At the HSE06 ΔSCF on r2SCAN+rVV10 geometries level, an F atom (bonded to B) of intact adsorbed BF3 on hydroxylated monoclinic HfO2(-111) surface (2.3 terminal OH/nm², 2.3 bridging OH/nm²) (coverage = 0.76/nm2) (remark: its lab check passed, but had no case like this) shows a binding energy Eb of the fluorine 1s level with respect to the vacuum level of the surface without adsorbates (calibrated to one measured line) of 691.41 eV.
At the r2SCAN ΔSCF on r2SCAN+rVV10 geometries level, an F atom (in C4F6; bonded to C; F-C 1.31 Å; one of 2 alike) of reacted hexafluorobutadiene (inserted into a surface Si-O bond) on dried a-SiO2 slab with a free OH coverage of 1.4 nm⁻² and strained Si exposed at the surface (coverage = 0.69/nm2) (remark: its lab check passed, but had no case like this; one small patch, and a learned potential made the glass; the surface is metastable, as it has a lower form; other products may be lower) shows a binding energy Eb of the fluorine 1s level with respect to the vacuum level of the surface without adsorbates (calibrated to one measured line) of 694.19 eV.